| compound | space group | theory | remark | result | experiment |
|---|---|---|---|---|---|
| CrRbCl$_{3}$ | P-1, no. 2 | r2SCAN+U+rVV10 and HSE06 | - | electronic dielectric constant 2.87; ionic dielectric constant ε$_{ion}$ 3.93; RI 1.69; optical birefringence 0.084; R (below E$_{g}$) 0.066; electronic polarisability 11.9 Å³ per formula unit | - |
| HfZnN$_{2}$ | I-42d, no. 122 | r2SCAN | - | electronic dielectric constant 6.26; ionic dielectric constant ε$_{ion}$ 5.11; RI 2.50; optical birefringence 0.060; R (below E$_{g}$) 0.184; electronic polarisability 8.17 Å³ per formula unit | - |
| TiSrBaS$_{4}$ | P2$_{1}$/m, no. 11 | r2SCAN and r2SCAN+rVV10 | has imaginary modes | electronic dielectric constant 4.90; RI 2.21; optical birefringence 0.058; R (below E$_{g}$) 0.143; electronic polarisability 25.2 Å³ per formula unit; highest LO frequency of the IR-active modes 505 1/cm | - |
| MgCsI$_{3}$ | P6$_{3}$/mmc, no. 194 | r2SCAN and r2SCAN+rVV10 | - | electronic dielectric constant 3.50; ionic dielectric constant ε$_{ion}$ 4.75; RI 1.87; optical birefringence 0.011; R (below E$_{g}$) 0.092; electronic polarisability 21.7 Å³ per formula unit | - |
| CrCa$_{2}$N$_{3}$ | P-1, no. 2 | HSE06 | - | electronic dielectric constant 5.86; RI 2.42; optical birefringence 0.437; R (below E$_{g}$) 0.173; electronic polarisability 12.0 Å³ per formula unit | - |
| β-Bi$_{2}$O$_{3}$ | - | HSE06 | - | electronic dielectric constant 5.39; RI 2.32; optical birefringence 0.027; R (below E$_{g}$) 0.158; electronic polarisability 12.3 Å³ per formula unit | Bi2O3 (P21/c): refractive index = 2.45 (at 589 nm) |
| AgInSiSe4 | I-4 | r2SCAN and r2SCAN+rVV10 | - | electronic dielectric constant 7.10; ionic dielectric constant ε$_{ion}$ 2.86; RI 2.66; optical birefringence 0.019; R (below E$_{g}$) 0.206; electronic polarisability 28.4 Å³ per formula unit | - |
| Sr$_{5}$B$_{3}$O$_{9}$Br | C222$_{1}$, no. 20 | r2SCAN | - | electronic dielectric constant 3.00; ionic dielectric constant ε$_{ion}$ 7.43; RI 1.73; optical birefringence 0.017; R (below E$_{g}$) 0.072; electronic polarisability 25.8 Å³ per formula unit | - |
| ZrIn$_{2}$CaO$_{6}$ | R3, no. 146 | HSE06 | - | electronic dielectric constant 3.91; RI 1.98; optical birefringence 0.056; R (below E$_{g}$) 0.108; electronic polarisability 15.5 Å³ per formula unit | - |
| ordered inverse spinel In$_{2}$MgO$_{4}$ | P4$_{1}$22, no. 91 | r2SCAN | - | electronic dielectric constant 4.01; ionic dielectric constant ε$_{ion}$ 6.16; RI 2.00; optical birefringence 0.003; R (below E$_{g}$) 0.112; electronic polarisability 10.5 Å³ per formula unit | - |
| FeBa$_{2}$SbO$_{6}$ | Fm-3m, no. 225 | r2SCAN+U and HSE06 | - | electronic dielectric constant 4.65; ionic dielectric constant ε$_{ion}$ 18.6; RI 2.16; optical birefringence 0.000; R (below E$_{g}$) 0.134; electronic polarisability 17.5 Å³ per formula unit | - |
| Ba3Sc2O5Se | P4/mmm | r2SCAN | - | electronic dielectric constant 4.61; ionic dielectric constant ε$_{ion}$ 18.6; RI 2.15; optical birefringence 0.018; R (below E$_{g}$) 0.133; electronic polarisability 26.1 Å³ per formula unit | - |